a-InGaZnO4 (cooling rate 3 K/ps), Ga atom (bonded to 4 O at 1.78 to 1.91 Å), quenched sample no. 8, free of defects by r2SCAN meta-GGA (remark: such values missed their lab check; a learned potential made the glass) -> ⁷¹Ga C_Q -20.2 MHz, quadrupole asymmetry parameter η 0.88
amorphous Ga2O3, Ga atom (with a share of the trapped electrons; neighbours O at 1.84, 1.89 and 1.94 Å; nearest metal Ga at 2.46 Å; 1.8 Å from the defect) at an O vacancy holding one H (charge -1; as H on metal; the missing O was bonded to 3 Ga; nearest metals Ga at 1.3 Å, Ga at 1.8 Å, Ga at 2.5 Å, Ga at 3.0 Å and Ga at 3.1 Å) by r2SCAN meta-GGA (remark: such values missed their lab check; a learned potential made the glass; metals trap two of the electrons, and in HSE06 such forms are almost never as stable as charge +1) -> ⁷¹Ga C_Q -31.5 MHz, quadrupole asymmetry parameter η 0.19
amorphous indium gallium zinc oxide with an atomic ratio of In:Ga:Zn = 1:3:2, Ga atom (bonded to 4 O; 3.42 Å from the defect) at an O vacancy (charge +2; the missing O was bonded to 3 Ga; nearest metals Ga at 1.7 Å, Ga at 1.9 Å, Zn at 3.1 Å, Zn at 3.3 Å and Ga at 3.4 Å) by HSE06 on r²SCAN geometries (remark: such values missed their lab check; a learned potential made the glass; includes a lasting rearrangement of the glass) -> ⁷¹Ga C_Q -11.2 MHz